Computed values

ωB97X-D3(BJ) gives the transition state of the gas-phase ligand exchange InCp + Al(CH3)3 → In(CH3) + Al(CH3)2Cp (singlet PES) a r(In–C) for the bond being broken of 3.87 Å, an In-C Mayer bond order (breaking bond) of 0.00, a r(Al–C) for the bond being broken of 4.09 Å, an Al-C Mayer bond order (breaking bond) of 0.00, an incipient In–C bond distance of 2.22 Å and a Mayer bond order of the incipient In···C bond of 0.97.

PBE0-D3(BJ) predicts that gaseous [InMe2(SMe)]2 has an In-C bond length (central atom to ligand) of 2.152 Å, a minimum In-S distance from the central atom to a ligand of 2.595 Å, a longest In–S coordination distance at the In center of 2.607 Å, a partial charge on the central In from IAO population analysis of 0.79 e, a Bader partial charge on the In centre of 1.26 e and a d(M···M), M = central atom of 3.583 Å.

ωB97X-D3(BJ) gives the exchange reaction In(CH₃)₃(g) + Al(CH₃)₂Cl(g) → In(CH₃)₂Cl(g) + Al(CH₃)₃(g) a d(In-C) for the reacting bond of reactant 1 of 2.15 Å, an In-C Mayer BO (reacting bond, reactant 1) of 1.03, a Hirshfeld stockholder charge of the first reactant's indium atom of 0.60 e, a length of the aluminum–chlorine bond that reacts in the second reactant of 2.11 Å, an Al–Cl Mayer bond order in the second reactant (reacting bond) of 1.14 and a Hirshfeld charge on Al in the second reactant of 0.58 e.

ωB97X-D3(BJ) gives gaseous In(vinyl)⁻ (doublet, anion of: vinylindium) an In–C distance (center to ligand) of 2.271 Å.

ωB97X-D3(BJ) gives gaseous InMe2(SiCl3)⁻ (doublet, anion of: dimethyl(trichlorosilyl)indium) an In–C distance (center to ligand) of 2.205 Å, an In–Si interatomic distance of 2.617 Å, a C-In-C bond angle of 113 °, a min ∠C-In-Si of 105 ° and a maximum C-In-Si angle of 106 °.

ωB97X-D3(BJ) predicts that gaseous InMe3(NMe3) (name: trimethyl(trimethylamine)indium) has an In–C distance (center to ligand) of 2.170 Å, an In–N interatomic distance of 2.386 Å, a C-In-C bond angle of 118 ° and a θ_C-In-N of 98 °.

PBE0-D3(BJ) gives gaseous InMe2(OtBu) an In-C bond length (central atom to ligand) of 2.139 Å, an In-O bond length (central atom to ligand) of 2.007 Å, a partial charge on the central In from IAO population analysis of 1.09 e and a Bader partial charge on the In centre of 1.39 e.

ωB97X-D3(BJ) predicts that gaseous InMe(OH)⁻ (singlet, anion of: hydroxo(methyl)indium) has an In–C interatomic distance of 2.300 Å, an In–O interatomic distance of 2.124 Å and a θ_C-In-O of 92 °.

ωB97X-D3(BJ) gives gaseous InMe3(PMe3) (name: trimethyl(trimethylphosphine)indium) an In–C distance (center to ligand) of 2.175 Å, an In–P interatomic distance of 2.648 Å, a C-In-C bond angle of 118 ° and a θ_C-In-P of 98 °.

ωB97X-D3(BJ) gives gaseous InMe2(AsH3)⁺ (singlet, cation of: (arsine)dimethylindium) an In–C distance (center to ligand) of 2.097 Å, an In–As interatomic distance of 2.798 Å, a θ_As-In-C of 101 ° and a C-In-C bond angle of 158 °.

ωB97X-D3(BJ) gives gaseous InEt2 (name: diethylindium) an In–C distance (center to ligand) of 2.197 Å and a C-In-C bond angle of 116 °.

PBE0-D3(BJ) gives gaseous In(CH2tBu)Cl2 an In-C bond length (central atom to ligand) of 2.145 Å, an In-Cl bond length (central atom to ligand) of 2.333 Å, a partial charge on the central In from IAO population analysis of 0.95 e and a Bader partial charge on the In centre of 1.43 e.